| Compound | Space group | System | Method | Remark | Result |
|---|---|---|---|---|---|
| aqueous-phase Si–Cl scission of SiCl$_{3}$-Cl by the HF$_{2}$⁻ ion | - | extra explicit waters: 3, etchant: 1 M, mechanism: associative, path: alternative to the lowest found | DLPNO-CCSD(T)/CBS//B3LYP-D4 plus ωB97M-V/SMD solvation | this method missed its lab check | maximum Gibbs energy rise from the reactants or any minimum to a later transition state at 25 °C 57.1 kJ/mol |
| gas-phase dissociative electron attachment e⁻ + SiH2(OSiMe3) → SiH2 + OSiMe3⁻ | - | - | r²SCAN-D4//ωB97X-D3(BJ) | not checked against measurements | thermochemical onset at 0 K 1.87 eV |
| second intermediate (IM2) in the aqueous-phase, H$_{2}$SO$_{4}$-promoted hydrolysis of the Si-N bond of silicon nitride modeled as the cluster Si(NH$_{2}$)$_{2}$(OH)-NHSiH$_{3}$ | - | 3 further explicit waters, etchant at 1 mol/L, its parts already together, associative path; at this point: adduct | ωB97M-V/SMD//B3LYP-D4 | - | Si(central)–N(leaving) Wiberg index 0.77; charge of the central Si in Knizia's intrinsic atomic orbital scheme 1.79 e; leaving N atom charge (IAO) -1.20 e |
| loss of one H atom from adsorbed CH₃CCHN(CH₃)CH₃ to the Al/Ni-terminated NiAl(110) surface, leaving CH₃CCN(CH₃)CH₃* and H* | - | - | rev-vdW-DF2 | not checked against measurements | reaction energy relative to isolated adsorbed species, without coadsorbate interactions 0.05 eV |
| gaseous WFCl2⁻ | - | quintet, anion of: dichlorofluorotungsten | r²SCAN-D4//ωB97X-D3(BJ) | the singlet is spin-contaminated, so the true gap may differ much; a ground state's spin is unsure | relative electronic energy of the singlet (quintet = 0) 0.40 eV |
| the gas-phase dissociation CoCl2(OMe2) → CoCl(OMe2) + Cl | - | - | r²SCAN-D4//ωB97X-D3(BJ) | not checked against measurements | energy required to break the bond at T = 0 K 3.78 eV |
| the reaction CCH2CH2CCCH2CHC* → CCH2CH2CCCHCHC* + H* on Ir(111) | - | - | harmonic transition-state theory on r²SCAN+rVV10//rev-vdW-DF2 | the same calculation in rev-vdW-DF2 missed its lab check on barriers | log10(k$_{f}$/s⁻¹) at 200 °C 2.4; log10(k$_{f}$/s⁻¹) at 300 °C 4.3; log10(k$_{f}$/s⁻¹) at 400 °C 5.7; lg(k$_{rev}$/s⁻¹) at 300 °C, site-normalised, unit coverages 3.5 |
| decomposition of surface-bound CH$_{3}$NCH$_{2}$O to surface-bound CH$_{3}$NCHO and hydrogen adatom on Cu(111) | - | - | rev-vdW-DF2 | this method missed its lab check | intrinsic activation energy of the surface step, from the adsorbed reactant 0.71 eV |
| amorphous HfO$_{2}$ with 6.7×10¹⁴ OH/cm² | - | (cyclopentadienyl)tris(dimethylamido)hafnium adsorbed on a full inhibitor layer of acetic acid (bound by AcOH + OH* → C2H3O2* + H2O; 6.7 per nm²), less one molecule per cell,, cell footprint 1.19 nm², gas pressure set to 10 Pa | transition-state theory on HSE06-D3(BJ)//r²SCAN+rVV10 | not checked against measurements; a better pose may have been missed; one patch of a glass that a learned potential made; with estimated vibrations | log10 θ$_{eq}$ of the intact molecule at 250 °C, neglecting reactions -8.2 |
| unsupported (-111) nanosheet comprising 5 cationic layers of m-ZrO$_{2}$ (P21/c) | - | with 2 NH in place of 2 O per face in a 44 Å² surface unit cell | one-shot HSE06 on r²SCAN+rVV10 orbitals and geometries | not checked against measurements; sensitive to the arrangement of H | ionisation energy change ΔIE from the bare film (bulk band-edge reference, two-face average) -1.10 eV |
| gas-phase CO⁺ formation via e⁻ + Ru(C$_{2}$H$_{4}$)(CO)$_{2}$ → Ru(C$_{2}$H$_{4}$)(CO) + CO⁺ + 2e⁻ | - | - | ωB97M-V//ωB97X-D3(BJ) | not checked against measurements; a ground state's spin is unsure | thermochemical onset at 0 K 15.93 eV |
| the aqueous cleavage of the Si-O bond of Si(OSiH3)(OH)2-OH (a cluster model of SiO2) by F⁻ | - | 3 further explicit waters, etchant at 1 mol/L, associative path | LC-ωPBE-D3(BJ)/SMD//B3LYP-D4 | this method missed its lab check | maximum Gibbs energy rise from the reactants or any minimum to a later transition state at 25 °C 87.4 kJ/mol; log10 of the Eyring rate constant per bond (s⁻¹) at 25 °C and 1 M etchant -2.5 |
| ML BN/ML Ga$_{2}$Se$_{3}$ vdW heterostructure (Ga$_{2}$Se$_{3}$ in the polar α-In$_{2}$Se$_{3}$ phase) | - | √7×√7 on √3×√3 cells, rotated by 11°, the polar layer strained to fit, the polar layer's dipole away from BN, which lies on its sixfold side | rev-vdW-DF2 | not checked against measurements | ΔE$_{v}$ (BN edge minus polar-layer edge) 0.024 eV; BN VB edge position relative to E$_{vac}$ below the polar layer -5.121 eV |
| zinc-blende AlN co-doped with 8.33% Mg on the cation sublattice and 8.33% O on the anion sublattice | - | no applied stress, one SQS realization with cell contents Al$_{44}$Mg$_{4}$N$_{44}$O$_{4}$ | PBEsol | not checked against measurements | relative energy with respect to the wurtzite phase 40.2 meV per formula unit |
| gas-phase reaction e + V(CF$_{3}$)Cl$_{3}$ → V(CF$_{3}$)Cl$_{2}$⁺ + Cl + 2e with rearrangement of the fragment ion | - | - | ωB97M-V//ωB97X-D3(BJ) | not checked against measurements | thermochemical onset at 0 K 11.25 eV |
| Ru | P63/mmc | Br migration by the interstitial mechanism, in the slowest direction, along [001] | PBEsol + harmonic transition-state theory on rescaled r²SCAN geometries and vibrations | not checked against measurements; the small cell strains the interstitial, raising its energy; the small cell strains the saddle, raising its energy; most of the impurity would be trapped at vacancies, so a measured diffusivity would be lower | log₁₀[D(100 °C)/(m² s⁻¹)] -19.1; log₁₀[D(400 °C)/(m² s⁻¹)] -13.3; log₁₀[D(800 °C)/(m² s⁻¹)] -10.6; activation energy for diffusion from the Arrhenius slope at 400 °C 0.96 eV; log₁₀ of the diffusivity prefactor in m²/s at 400 °C -6.1 |